Computed values

| formula | space group | method | result |
|---|---|---|---|
| Nb₂W₂CN | P4mm, #99 | DFT (PBEsol) | lowest optical-branch frequency at the BZ center (negative for an imaginary mode) 125.3 cm⁻¹; ab-plane electron-phonon resistivity at room temperature 19.14 μΩ-cm; phonon-limited resistivity along the c axis at room temperature 33.70 μΩ-cm; EPC constant λ 0.531; electron mean free path at room temperature 6.781 nm |
| HgMg₂S₃ | P3m1, #156 | DFT (LDA) | harmonic mean of the directional hole effective masses 0.347 mₑ |